Simulation summary

1. tetragonal intermetallic MgTaNi$_{2}$ (space group P4/mmm): DFT (r2SCAN) (remark: without LO-TO splitting) top zone-centre optical mode 274 1/cm
2. ZrSe3 (space group P21/m), -1.5% biaxial strain in the (001) plane: rVV10 (remark: without LO-TO splitting) top zone-centre optical mode 271 1/cm [expt.: unstrained ZrSe3 (ZrSe3 type, P21/m): highest zone-centre phonon = 302 cm⁻¹ (Ag mode, Se-Se pair stretch, Raman)]